Simulation summary

Compound & Symmetry & Functional & Result & measured \\
\hline
ZnSe & P42/mnm & r²SCAN & mass density 5.012 g/cm3; mean NN distance 2.429 Å; a-axis lattice constant 6.886 Å; cell parameter along the c axis 4.034 Å; mean Zn-site bond distance (CN = 4) 2.458 Å & ZnSe (zincblende, F-43m): density 5.27 g/cm³ \\
HfTa3Nb4 & Cmmm & r²SCAN & mass density 12.28 g/cm3; mean NN distance 2.855 Å & - \\
TiMgCl$_{6}$ & R$\bar{3}$, rhombohedral & HSE06 & mass density 2.581 g/cm3; mean NN distance 2.360 Å; a-axis lattice constant 6.181 Å; cell parameter along the c axis 16.62 Å; mean Mg-site bond distance (CN = 6) 2.518 Å & - \\
GaNiTa & P$\bar{6}$2m, hexagonal & r²SCAN & mass density 12.18 g/cm3; mean NN distance 2.465 Å; a-axis lattice constant 6.292 Å; cell parameter along the c axis 3.692 Å; mean Ta-site bond distance (CN = 11) 2.771 Å & - \\
1T-PtSe2 & P-3m1 & r²SCAN+rVV10 & mass density 9.212 g/cm3; mean NN distance 2.518 Å; a-axis lattice constant 3.736 Å; cell parameter along the c axis 5.266 Å; minimum Pt–neighbor distance d$_{min}$ 2.518 Å & density 9.53 g/cm³, a = 3.73, c = 5.07 Å (CdI2 type, X-ray diffraction) \\
BeRb$_{4}$AsP & P1, triclinic & HSE06 & mass density 2.881 g/cm3; mean NN distance 2.856 Å; a-axis lattice constant 9.396 Å; cell length b 10.20 Å; cell parameter along the c axis 10.20 Å & - \\
Cu$_{8}$CaBaSb$_{4}$ & C2/m, monoclinic & r²SCAN & mass density 6.898 g/cm3; mean NN distance 2.666 Å; a-axis lattice constant 8.598 Å; cell length b 8.549 Å; cell parameter along the c axis 8.071 Å; ∠(a, c) of the conventional cell 107.9 degrees & - \\
In$_{5}$GaN$_{3}$Sb$_{3}$ & Pmm2, orthorhombic & PBEsol & mass density 6.838 g/cm3; mean NN distance 2.372 Å; a-axis lattice constant 3.449 Å; cell length b 13.79 Å; cell parameter along the c axis 5.369 Å; mean N-site bond distance (CN = 4) 2.173 Å & - \\
Pt$_{4}$TaBa$_{2}$Si$_{3}$ & P$\bar{4}$m2, tetragonal & r²SCAN & mass density 10.90 g/cm3; mean NN distance 2.712 Å; a-axis lattice constant 4.438 Å; cell parameter along the c axis 10.21 Å; mean Ba-site bond distance (CN = 16) 3.387 Å & - \\
Ti$_{2}$GeAs$_{3}$ & P$\bar{4}$m2, tetragonal & r²SCAN & mass density 6.509 g/cm3; mean NN distance 2.647 Å; a-axis lattice constant 3.577 Å; cell parameter along the c axis 7.838 Å; mean Ti-site bond distance (CN = 9) 2.723 Å & - \\
In$_{2}$Co$_{3}$ & P$\bar{3}$m1, trigonal & r²SCAN & mass density 8.416 g/cm3; mean NN distance 2.522 Å; a-axis lattice constant 4.106 Å; cell parameter along the c axis 5.492 Å; average Co-site bond length (first coordination sphere) 2.610 Å & - \\
Ga$_{5}$In$_{2}$P$_{6}$Sb & R3m, rhombohedral & r²SCAN & mass density 4.580 g/cm3; mean NN distance 2.397 Å; a-axis lattice constant 4.014 Å; cell parameter along the c axis 69.06 Å; mean P-site bond distance (CN = 4) 2.438 Å & - \\
SnCd$_{5}$S$_{5}$Te & P3m1, trigonal & PBEsol & mass density 6.121 g/cm3; mean NN distance 2.764 Å; a-axis lattice constant 3.918 Å; cell parameter along the c axis 19.77 Å; average Cd-site bond length (first coordination sphere) 2.747 Å & - \\
NbSe$_{3}$ & P2$_{1}$/m, monoclinic & r²SCAN+D3(BJ) & mass density 6.443 g/cm3; mean NN distance 2.573 Å; a-axis lattice constant 5.234 Å; cell length b 3.479 Å; cell parameter along the c axis 9.420 Å; ∠(a, c) of the conventional cell 97.61 degrees & NbSe3 (monoclinic, Pm): density 6.406 g/cm³ \\
SrLi$_{2}$Hg$_{2}$P$_{2}$ & R$\bar{3}$m, rhombohedral & r²SCAN & mass density 6.386 g/cm3; mean NN distance 2.690 Å; a-axis lattice constant 4.304 Å; cell parameter along the c axis 27.45 Å; mean Hg-site bond distance (CN = 11) 3.097 Å & - \\
Sn4Zn3PbSe2Te6 & Pm & PBEsol & mass density 6.460 g/cm3; mean NN distance 2.790 Å; a-axis lattice constant 7.539 Å; cell length b 4.214 Å; cell parameter along the c axis 14.68 Å; ∠(a, c) of the conventional cell 96.86 degrees & - \\